## fluorinated α-Al₂O₃ (0001) surface with an F coverage of 10.2 nm⁻², reaction Al* + F* + H2O(g) → Al(OH)* + HF(g) at a top Al atom (originally bonded to 3 F and 3 O), in a rebuilt form of the surface, 1.37 nm² cell
rev-vdW-DF2//r2SCAN+rVV10 results
remark: not checked against measurements; the surface has many rebuilt forms, and lower ones may exist
reaction energy of the ligand's uptake: -0.18 eV

## 6-fold site of α-AlF₃(011̄2), reaction AlCl* + F* + SiCl4(g) → AlCl2* + SiFCl3(g) at a top Al atom (originally bonded to 6 F), 1.92 nm² cell
HSE06-D3(BJ)//r2SCAN+rVV10 results
remark: not checked against measurements; a state may be metastable
reaction energy of the ligand's uptake: 0.37 eV

## fluorinated monoclinic HfO2(-111), with 18.3 F per nm², reaction HfH2* + F* + H2(g) → HfH3* + HF(g) at a top Hf atom (originally bonded to 6 F; already out on the surface, 6.3 Å from its lattice site), in a rebuilt form of the surface, 1.31 nm² cell
ωB97M-V//r2SCAN+rVV10 results
remark: not checked against measurements; includes a rearrangement of the surface; the surface has many rebuilt forms, and lower ones may exist; the surface is metastable, as it has a lower form
reaction energy of the ligand's uptake: 1.73 eV

## bare r-GeO₂(110) (r = rutile), reaction Ge(acac)* + Hacac(g) → Ge(acac)2* + H* (on O) at a top Ge atom (originally bonded to 5 O), 1.43 nm² cell
RPBE//r2SCAN+rVV10 results
remark: not checked against measurements; a state may be metastable; sensitive to the slab's thickness
reaction energy of the ligand's uptake: 1.18 eV